Calculated properties

Crystal; Case; Method; Remark; Result
pristine rutile TiO2(110); reaction Ti* + 4 CF3COOH(g) → Ti vacancy holding 4 H + Ti(CF3COO)4(g) at a top Ti atom (originally bonded to 5 O), surface area of 1.15 nm² per cell; HSE06-D3(BJ)//r²SCAN+rVV10; "r2SCAN+rVV10 missed its lab check on which materials etch; sensitive to the slab's thickness"; energy of the overall reaction per atom removed -0.37 eV
(101)-oriented α-cristobalite SiO2 with a single-silanol surface concentration of 4.9 × 10¹⁴ cm⁻²; "N atom (in C4H13MoN2; bonded to 2 C and Mo; N-C 1.45 to 1.46 Å, N-Mo 1.89 Å) of the adsorbed product of the step O-Mo(NMe2)3* → O-MoH(NMe2)2* + MeN=CH2 (earlier: Mo(NMe2)4 binds at O-H and loses NMe2 as HNMe2), adsorbed at a surface density of 0.61 × 10¹⁴ per cm²"; r²SCAN on r²SCAN+rVV10 geometries; "not fully relaxed in its magnetic state; the product may have lower forms"; "net Bader charge of the nitrogen atom in the ground state -1.18 e; Bader charge of N with the core hole (hole charge included) -1.14 e; change in adsorbate Bader electron population from the ground state to the core-hole state (overestimates electron transfer) 0.18"
bare NiSi(010), in the setting Pnma, whose b is the shortest axis; "surface Si atom (bonded to 4 Ni and Si, and to O of the adsorbate; 0.1 Å above the adsorbate-free surface's top heavy atom) beside intact adsorbed HCOOH, coverage 0.89 per nm²"; r²SCAN on r²SCAN+rVV10 geometries; "the thin slab distorts; the surface is metastable, as it has a lower form"; "net Bader charge of the silicon atom in the ground state 1.03 e; Bader charge of Si with the core hole (hole charge included) 0.36 e"
interstitial H in amorphous In-Ga-Zn-O with an In:Ga:Zn atomic ratio of 4:2:3; EF at the CBM, referenced to ½H2; HSE06; "a learned potential made the glass; the activation energy is too high, to judge by measurements"; sample-to-sample standard deviation of the sum of the lowest formation energy and the long-range migration barrier, charge state +1 0.11 eV
carbon-doped oxide (SiCOH) with one CH3 for every three Si (amorphous Si30C10O55H30 model); one triplet O2 molecule; PBE0-D3(BJ) on r²SCAN+rVV10 geometries; "not checked against measurements; the glass is a bond-switching model; the search can miss sites where the gas takes an electron or reacts"; insertion energy at the most favorable site (from the gas phase, negative when bound, median across 5 cells) -0.19 eV
rutile cell of 8 TiO2 formula units in which 1 Al and 1 Ta occupy Ti sites; lowest-energy config. found, (001) film, 0% biaxial strain, SG Cm, ideal rutile axes a ≤ b, single-domain, 0 K, const. strain; PBEsol; "the same calculation in r2SCAN+rVV10 missed its lab check; the cell is polar, so this may be a frozen ferroelectric's response; undoped rutile TiO2 comes out much too soft"; "isotropic average of the static dielectric tensor 119; static dielectric constant εs normal to the film plane 108; static dielectric tensor component εaa 124; zero-frequency dielectric constant for E ∥ b 124; zero-frequency relative permittivity for E ∥ c 108"
bare ruthenium(0001); "reaction HfCp(NMe2)3 → C11H22HfN3* + H* (by C-H scission; HfCp(NMe2)3 = (cyclopentadienyl)tris(dimethylamido)hafnium) at a full inhibitor layer of N,N-dimethylaniline (bound by PhNMe2 → C8H10N* + ½ H2; 1.9 per nm²), A = 1.57 nm² per cell"; rev-vdW-DF2//r²SCAN+rVV10; "not checked against measurements; a product has no bond to the surface, and might desorb"; reaction energy before product desorption, relative to the separated reactants 0.23 eV
a-InGaZnO (In:Ga:Zn = 2:1:1); O atom (neighbours In at 2.08 Å (which has 5 O), In at 2.11 Å (6 O), In at 2.14 Å (5 O)), pristine structure from quench run 1, 1 eV line broadening, absolute energy scale set by the measured peak of ZnO; r²SCAN with half a core hole; "such values missed their lab check; a learned potential made the glass"; "E_onset (O K-edge, σ = 0.25 Mb) 531.52 eV; O K-edge XAS centroid (528–548 eV) 538.55 eV; X-ray absorption peak energy Ep (O K edge, 1st of 2 peaks) 533.6 eV; energy of the 2nd of 2 peaks in the O K-edge XANES 540.1 eV"
Cl_ad on free-standing ML β-As; -; HSE06; such values missed their lab check; "ε(+/0) − Ev 0.71 eV; Ec − ε(+/0) 1.56 eV; (+1/0) transition level referenced to vacuum -5.15 eV; ε(0/-) − Ev 1.21 eV; Ec − ε(0/-) 1.07 eV; (0/-1) transition level referenced to vacuum -4.65 eV"
gas-phase dissociation HfMeCl → HfMe + Cl; -; PBE0-D3(BJ)//ωB97X-D3(BJ); not checked against measurements; BDE at 0 K 5.20 eV
an O vacancy near the interface of amorphous HfO2 on amorphous InGaZn4O7; 4.0 Å into the amorphous InGaZn4O7 from interface 1, at a site bonded to 1 In + 3 Zn; HISS; "one site in one model; a nearby site is lower; a lower state of another sort isn't counted; not converged with the cell's size; a lower structure may be missing; the same calculation in HSE06 missed its lab check"; effective correlation energy U_eff at charge state +1 -0.82 eV
amorphous InGaZnO4 quenched at 270 K/ps; "In atom (neighbours O at 2.16, 2.17, 2.18, 2.18 and 2.24 Å; nearest metal Ga at 2.87 Å; 2.14 Å from the defect) at an O vacancy (charge +1; the missing O was bonded to 3 In and 1 Ga; nearest metals In at 1.5 Å, In at 2.1 Å, In at 2.4 Å, Ga at 2.8 Å and In at 3.6 Å)"; r²SCAN; "a learned potential made the glass; this form is never the stable one in HSE06"; "s-orbital spin population in the atom's PAW sphere 0.065 electrons; atomic p spin population (PAW sphere) 0.055 electrons; on-site d spin population (PAW sphere) 0.008 electrons"